DFT results

With RPBE//rev-vdW-DF2, we obtain for the elementary step Ti(NH)F2* → TiNF2* + H* at the N/Ti-terminated (100) surface of TiN an activation barrier from the adsorbed reactant of 1.44 eV.
With r²SCAN+rVV10, we obtain for hexafluorobutadiene adsorbed on Ir(111), with a quarter layer of O in fcc hollows (2×2) (coverage 0.98 per nm², reacted: split into F (on Ir) and C4F5 (on Ir and O), 1 C-F bond opened) (remark: not checked against measurements; other products may be lower) a reactive adsorption energy from the gas (negative if exothermic) of -3.57 eV.
Calculations on SiH4 adsorbed on the CH3CH(CH3)O-precovered, Si-terminated C54-TiSi2(111) surface (4.4 CH3CH(CH3)O/nm²) (1.36 nm² surface supercell) with r²SCAN+rVV10//rev-vdW-DF2 (remark: the same calculation in rev-vdW-DF2 missed its lab check on clean surfaces; the surface itself rearranges; the layer rearranges into a lower form than its reference; an adsorbed state may be short-lived; it may split as it lands; the search may have missed a lower arrangement of the layer) yield an adsorption energy (negative if bound) of -0.15 eV.
Calculations on the Rh2Si(100) surface [Pnma] (outer planes as cut: Si/Rh/Rh/Rh at depths of 0.0/0.3/1.1/1.3 Å, axes: 5.5 × 3.9 × 7.4 Å) with r²SCAN+rVV10//rev-vdW-DF2 (remark: not checked against measurements) yield a work function of 4.78 eV.
Calculations on an O atom (bonded to 1 In and 3 Zn; 2.50 Å from the defect) at an O vacancy holding one H (charge -1; as H on metal; the missing O was bonded to 1 In and 3 Zn; nearest metals Zn at 1.5 Å, Zn at 1.8 Å, In at 2.0 Å, Zn at 2.5 Å and Zn at 3.1 Å) in amorphous indium zinc oxide with an atomic In:Zn ratio of 1:3 with HSE06 on r²SCAN geometries (remark: such values missed their lab check; a learned potential made the glass; it may ionize in a larger cell; metals trap two of the electrons, and in HSE06 such forms are almost never as stable as charge +1) yield a quadrupole coupling C_Q of ¹⁷O of 2.64 MHz.
Calculations on Sn(NMe2)4 adsorbed on bare β-Ga2O3(010) (molecular adsorption, coverage 0.73 nm⁻²) with r²SCAN+rVV10 (remark: partly dissociated, with a bond stretched by over 18%; the surface is metastable, as it has a lower form) yield a shortest bond from adsorbate Sn to surface O of 2.06 Å, a shortest bond from adsorbate N to surface Ga of 1.96 Å, a largest change in Sn-N bond length on adsorption of 0.382 Å, a largest change in C-N bond length on adsorption of 0.054 Å and a largest change in C-H bond length on adsorption of -0.018 Å.
Calculations on the gas-phase dissociative electron attachment e⁻ + SiH3(OAc) → SiH3 + OAc⁻ with ωB97M-V//ωB97X-D3(BJ) (remark: not checked against measurements) yield a thermochemical threshold energy at 0 K of 1.72 eV.
Calculations on a Ga atom (bonded to 4 O at 1.81 to 1.88 Å) (the lower in coupling of 2 such) in amorphous In-Ga-Zn oxide (In:Ga:Zn = 4:1:1) (defect-free, quenched sample 2) with LAK on r²SCAN geometries (remark: such values missed their lab check; a learned potential made the glass) yield a quadrupole coupling C_Q of ⁷¹Ga of 14.2 MHz.
With transition-state theory on PBEsol with r²SCAN+rVV10's prefactor, we obtain for a Ta adatom on Cu(110) (remark: the same calculation in r2SCAN+rVV10 missed its lab check on barriers; the adatom is metastable, as it's lower once it enters or rearranges the surface) a rate per path of hopping in the second easiest direction (25 °C) of 5.5e-29 s⁻¹, a rate per path of hopping in the second easiest direction (100 °C) of 8.7e-21 s⁻¹, a rate per path of hopping in the second easiest direction (250 °C) of 1.9e-11 s⁻¹ and a rate per path of hopping in the second easiest direction (400 °C) of 2.9e-06 s⁻¹.
With DFT-LDA, we obtain for zincblende Al0.67Sc0.33N doped with O on 6.25% of anion sites and compensated by vacancies on 2.08% of cation sites (zero stress, one Al31Sc16N45O3 special quasirandom structure (SQS)) (remark: not checked against measurements) an energy relative to the wurtzite phase of 117.3 meV per formula unit.
Calculations on an H atom (neighbours Zn at 1.82 Å (which has 3 O), Zn at 1.98 Å (4 O); nearest O at 2.49 and 2.70 Å) with the most spin in its sphere at an O vacancy holding two H (charge +1; as two H on metals; the missing O was bonded to 1 In and 3 Zn; nearest metals Zn at 2.0 Å, Zn at 2.1 Å, In at 2.2 Å, Zn at 2.8 Å and Zn at 3.3 Å) in In-Ga-Zn oxide (amorphous, 3:1:1 metal atomic ratio) with LAK on r²SCAN geometries (remark: a learned potential made the glass; the structure isn't a minimum in HSE06; this form is never the stable one in HSE06) yield a net s spin on the atom (in its PAW sphere) of 0.146 electrons.
With PBE0-D3(BJ)//ωB97X-D3(BJ), we obtain for GaCl2(NH3) → GaCl2 + NH3 (gas phase) (remark: not checked against measurements) a bond dissociation energy at 0 K of 0.93 eV.
With LC-ωPBE-D3(BJ)/SMD//B3LYP-D4, we obtain for aqueous hydrolysis of the silicon–nitrogen bond by H2O in silicon nitride modeled as the Si(NHSiH3)3-NH2 cluster (associative mechanism, in pure water, 3 extra water molecules treated explicitly) (remark: this method missed its lab check; the change with temperature is unreliable; ωB97M-V's Si-N barriers are far below those from measured etch rates) a log10 of the Eyring rate per bond in s⁻¹ (80 °C, in pure water) of -1.3 and a log10 of the Eyring rate per bond in s⁻¹ (160 °C, in pure water) of -0.4.
With r²SCAN+rVV10, we obtain for wurtzite GaN with Mg on 12.5% of the cation sites and Hf on 12.5% of the cation sites (stress-free, one quasi-random Ga36Mg6Hf6N48 cell, uniform polarization reversal through the layered hexagonal structure) a mean travel of the anions relative to the cations of 1.222 Å and an effective charge of an anion over its travel of -3.00 e.
Calculations on Sc/Nb co-doped orthorhombic Pbcn HfO2 with 3.12% Sc and 3.12% Nb on the cation sites (zero stress, one Hf30ScNbO64 special quasirandom structure (SQS)) with r²SCAN+rVV10 yield a volume per cation site of 36.33 Å³.
Calculations on an isolated neutral Ne–As atom pair (lowest state found, E(AB) − E(A) − E(B)) with scalar-relativistic MP2 (remark: not checked against measurements) yield an interaction energy (2.8 Å apart) of 0.140 eV, an interaction energy (3 Å apart) of 0.067 eV and an interaction energy (3.25 Å apart) of 0.023 eV.
Calculations on the I1 stacking fault on (0001) in Zr [P63/mmc] (under 2% compressive biaxial strain in the plane) with PBEsol on r²SCAN geometries (remark: not checked against measurements) yield a fault energy of 147 mJ/m².
Calculations on H adsorbed on the Ru(0001) surface with 1.3 preadsorbed EtCp ligands per nm² (1.59 nm² surface supercell) with rev-vdW-DF2 yield a net Bader charge on the adsorbate of -0.27 e, a work function change on adsorption of -0.14 eV and a highest harmonic wavenumber of the adsorbate of 1101 cm-1.
Calculations on the jump of one solute Ni atom into a neighboring Ta vacancy in Ta [Im-3m] (2.86 Å jump with fractional vector 0.5, 0.5, 0.5) with DFT (PBEsol) (remark: not checked against measurements) yield an energy barrier of 0.96 eV.
With rev-vdW-DF2, we obtain for CH3C(CH)NCHCHN adsorbed on Al/Ni-terminated NiAl(110) (remark: this method missed its lab check) a formation energy (against CH4(g), NH3(g) and H2(g)) of 5.61 eV.
With r²SCAN+rVV10, we obtain for the reaction Al-O + H2O → Al-OH + H-O of one molecule with one Al-O bond in amorphous MgAl2O4 network (one typical scissile bond of 1.91 Å, first coordination shell of the attacked Al: 6 O, of the leaving O: 3 Al, 1 Mg at 91°, 95° and 166° from the bond) (remark: a learned potential made the glass; other bonds change too) a zero-point correction to the energy of the molecule beside the bond before it reacts (relative to the free gas and the empty glass) of 0.15 eV, a zero-point correction to the transition-state energy (relative to the free gas and the empty glass) of 0.10 eV and a zero-point correction to the reaction energy (from the free gas and the empty glass) of 0.14 eV.
Calculations on an In atom (with a share of the trapped electrons; neighbours O at 2.15, 2.17, 2.19 and 2.30 Å; nearest metal In at 2.91 Å; 2.95 Å from the defect) at interstitial H (charge -1; as a hydroxyl; nearest metals Zn at 2.5 Å, Ga at 2.5 Å, In at 2.8 Å, Zn at 2.8 Å and In at 3.0 Å) in amorphous In-Ga-Zn oxide (In:Ga:Zn = 2:2:1) with r2SCAN meta-GGA (remark: not checked against measurements; a learned potential made the glass; metals trap two of the electrons, and in HSE06 such forms are almost never as stable as charge +1; without the cell's charged background, about 0.2 eV higher per unit of positive charge; with the core hole its sign may differ) yield an initial-state In 1s binding-energy shift (relative to its element's mean in the defect-free film) of 0.37 eV and an initial-state In 1s binding-energy shift (relative to the same atom without the defect) of 0.25 eV.
With r²SCAN-D4//ωB97X-D3(BJ), we obtain for the gas-phase dissociative ionization e⁻ + RuCp(CO)2 → Ru(CO)2⁺ + Cp + 2 e⁻ (remark: not checked against measurements) a thermochemical threshold energy at 0 K of 11.63 eV.
With r²SCAN ΔSCF on HSE06 geometries, we obtain for an N atom (bonded to 1 H at 1.03 Å, 2 Si at 1.83 to 1.88 Å and 1 Ga at 1.99 Å; 3.0 Å from the defect's centre; 1.0 Å into the amorphous Si3N4 from the interface at the Ga face (0001) of GaN) at an N vacancy (charge -1; 3.7 Å into the amorphous Si3N4 from the interface at the Ga face (0001) of GaN) in a stack of GaN capped with Si3N4 on its polar surfaces (remark: atoms' shifts narrowly missed their lab check; one small model of the interface; includes a wider rearrangement of the stack; atoms move off their sites) a core-level N 1s binding-energy shift (relative to the same atom without the defect) of -0.54 eV.
With scalar-relativistic r²SCAN, we obtain for an isolated neutral Rh–Ba atom pair (lowest-energy spin-unrestricted solution found) a net number of unpaired spins (1.4 Å apart) of 1, a net number of unpaired spins (1.5 Å apart) of 1, a net number of unpaired spins (1.6 Å apart) of 1, a net number of unpaired spins (1.8 Å apart) of 1, a net number of unpaired spins (2 Å apart) of 1 and a net number of unpaired spins (2.2 Å apart) of 1.
With optB88-vdW//rev-vdW-DF2, we obtain for Al(CH3O)Cl2* dissociation to AlCl2* + CH3O* on Al3Ta(110)-Al (remark: this method puts whole depositions too far uphill) a reaction energy (each species adsorbed separately) of 0.84 eV.
Calculations on the reaction N-H* + Hf(NMe2)4 → N-Hf(NMe2)3* + HNMe2 (Hf(NMe2)4 = tetrakis(dimethylamido)hafnium) at a full inhibitor layer of 1,2,4-triazole (bound by triazole + NH2* → C2H2N3* + NH3; 3.4 per nm²) on NH2/NH-terminated amorphous Si3N4 (4.3 NH2/nm², 4.3 NH/nm²) (1.16 nm² slab cell, gas phase at 10 Pa) with transition-state theory on r²SCAN+rVV10 (remark: not checked against measurements; its edge-sharing tetrahedra may be unusually reactive; no saddle was found; one patch of a glass that a learned potential made; the products lie above the transition state; the slab has a lower form; with estimated vibrations) yield a log10 of the reaction probability per collision (250 °C) of -11.9.
With r2SCAN meta-GGA, we obtain for Ti on Hf's site in HfO2 [Pca21] (net spin 1 μB at charge -1 and 2 μB at charge -2) (remark: such values missed their lab check) a relaxation energy (charge -1, from the geometry of charge -2) of 0.80 eV, a Huang Rhys factor (charge -1, from the geometry of charge -2) of 14, an effective phonon energy (charge -1, along the -1/-2 configuration coordinate) of 50 meV, a relaxation energy (charge -2, from the geometry of charge -1) of 0.68 eV, a Huang Rhys factor (charge -2, from the geometry of charge -1) of 12 and an effective phonon energy (charge -2, along the -1/-2 configuration coordinate) of 45 meV.
Calculations on the reaction O-H* + O-Ta(NMe2)4* → (O)2Ta(NMe2)3* + HNMe2 (later ligand exchange; following O-H* + Ta(NMe2)5 → O-Ta(NMe2)4* + HNMe2; the grafted Ta is bonded to two O of the surface) on a-InGaZnO4 with 6.9 OH/nm² (surface cell area 1.16 nm²) with transition-state theory on RPBE//r²SCAN+rVV10 (remark: r2SCAN+rVV10 missed its lab check on barriers; a higher saddle may lie on the way; one patch of a glass that a learned potential made; the products lie above the transition state) yield a log10 of the rate constant of crossing the barrier in s⁻¹ (100 °C) of -3.0, a log10 of the rate constant of crossing the barrier in s⁻¹ (200 °C) of 0.2, a log10 of the rate constant of crossing the barrier in s⁻¹ (300 °C) of 2.2 and a log10 of the rate constant of crossing the barrier in s⁻¹ (400 °C) of 3.7.
With r²SCAN + transition-state theory with r²SCAN vibrations, we obtain for TaSi2 [P6222] (0.2 at.% excess Ta) (remark: this method missed its lab check on diffusion in compounds; a lower path may exist) a Arrhenius activation energy at 300 °C of the net-transport (not tracer) diffusivity of whole formula units (along c) of 1.90 eV, a log10 of the net-transport (not tracer) diffusivity of whole formula units in cm²/s at 100 °C (along c) of -28.9, a log10 of the net-transport (not tracer) diffusivity of whole formula units in cm²/s at 300 °C (along c) of -19.9, a log10 of the net-transport (not tracer) diffusivity of whole formula units in cm²/s at 400 °C (along c) of -17.4, a prefactor of the net-transport (not tracer) diffusivity of whole formula units (along c) of 0.0007 cm²/s and an activation volume of the net-transport (not tracer) diffusivity of whole formula units (along c) of 0.72 atomic volumes.
Calculations on the reaction H2O(g) → O(surface) + H2(g) on initially bare Al(111), after adsorbing 14.5 O per nm² (0.83 nm² cell) with rev-vdW-DF2//r²SCAN+rVV10 (remark: r2SCAN+rVV10 missed its lab check) yield a mean reaction energy (from zero up to this coverage) of -2.43 eV.
Calculations on a 5-atom Rh cluster on bare ZrN(100) (unreacted with the surface) with RPBE (remark: the same calculation in r2SCAN+rVV10 missed its lab check; the program warned about an electronic state) yield an energy of the heaped or upright form less the flat-lying form of -0.81 eV.